Crystal, System, Theory, Isotropic hyperfine parameter A_iso of ¹⁴N [MHz], ¹⁴N anisotropic hyperfine constant b (A∥ = a + 2b) [MHz], ¹⁴N NQCC [MHz], Nuclear quadrupole coupling asymmetry η, net unpaired spin inside the atomic Voronoi polyhedron [electrons], Site-projected net spin of s character (PAW sphere) [electrons]
wurtzite aluminum nitride, "substitutional germanium on the aluminum site next to an aluminum vacancy (Ge_Al–V_Al), charge 0, spin 1, about C1 symmetry, nucleus: N with 3 Al at 1.87 Å, 3.47 Å from the atom with the most spin", HSE06, 13.9, 17.8, 5.17, 0.01, 0.776, 0.020
wurtzite gallium nitride, "substitutional iron on the gallium site next to substitutional tin on the gallium site (Fe_Ga–Sn_Ga), charge +1, spin 5/2, about Cs symmetry, nucleus: N with 2 Ga at 1.96 Å, 1 Fe at 1.99 Å and 1 Sn at 2.04 Å, 1.99 Å from the atom with the most spin", HSE06, 5.31, 0.97, 1.22, 0.76, 0.143, 0.010